DFT results

With r²SCAN on r²SCAN+rVV10 geometries, we obtain for one Ar atom in densified non-crystalline SiO2 (passing through a ring of 7 Si and 7 O at one periodic cell's bottleneck, centred 1.83 Å from the nearest atom of the undisturbed structure, closest contact 2.43 Å between Ar of the gas and O of the glass) (remark: not checked against measurements; the glass is a bond-switching model) a barrier to permeation (highest point of the easiest path through the glass, relative to the free gas) of 3.32 eV and a barrier to diffusion (highest point of the easiest path through the glass, relative to the lowest site) of 2.79 eV.